Calculated properties

Compound	Case	Functional	Remark	Nuclear quadrupole coupling constant C_Q of ⁶⁷Zn [MHz]
low-density non-crystalline InGaZnO4 (mass density 5.24 g/cm³)	Zn atom (bonded to 4 O; 3.70 Å from the defect) at interstitial H (charge -1; as a hydroxyl; nearest metals In at 2.6 Å, Zn at 2.6 Å, Ga at 3.0 Å, Ga at 3.0 Å and Ga at 3.1 Å)	HSE06 on r2SCAN geometries	such values missed their lab check; a learned potential made the glass; metals trap two of the electrons, and in HSE06 such forms are almost never as stable as charge +1	25.7